## tetragonal rutile SnO2, Zn_Sn center, charge 0, spin 1, about C2v symmetry, nucleus: Sn with 6 O at 1.99 to 2.16 Å, 2.16 Å from the atom with the most spin, mean of 2 alike
r²SCAN on HSE06 geometries results
remark: a lower, rearranged state exists; the isotropic part lacks core polarization
Fermi contact term of the ¹¹⁹Sn hyperfine interaction: 66.4 MHz
¹¹⁹Sn dipolar hyperfine coupling T (A∥ = a_iso + 2T): 3.13 MHz

## monoclinic HfO2 in P21/c, Sn on Hf's site next to Y on Hf's site, charge 0, spin 1/2, about C1 symmetry, nucleus: Sn with 6 O at 2.00 to 2.13 Å, part of the defect, 2.71 Å from the atom with the most spin
HSE06 results
remark: the isotropic part lacks core polarization
Fermi contact term of the ¹¹⁹Sn hyperfine interaction: 98.8 MHz
¹¹⁹Sn dipolar hyperfine coupling T (A∥ = a_iso + 2T): 6.04 MHz

## cubic C in Fd-3m, Mg_C–Sn_C, charge -1, spin 1/2, about C1 symmetry, nucleus: Sn with 6 C at 1.99 to 2.31 Å and 1 Mg at 2.30 Å, part of the defect, 3.47 Å from the atom with the most spin
PBEsol on HSE06 geometries results
remark: the isotropic part lacks core polarization
Fermi contact term of the ¹¹⁹Sn hyperfine interaction: -77.4 MHz
¹¹⁹Sn dipolar hyperfine coupling T (A∥ = a_iso + 2T): -8.12 MHz

## beta-Ga2O3 in C2/m, Ca on Ga's site next to Sn on Ga's site, charge +1, spin 1/2, on the Ga site with 6 O at a mean 2.00 Å and the Ga site with 6 O at a mean 2.00 Å, about C1 symmetry, nucleus: Sn with 6 O at 2.02 to 2.10 Å, part of the defect, 5.03 Å from the atom with the most spin
HSE06 results
remark: the isotropic part lacks core polarization
Fermi contact term of the ¹¹⁹Sn hyperfine interaction: 3.24 MHz
¹¹⁹Sn dipolar hyperfine coupling T (A∥ = a_iso + 2T): -0.30 MHz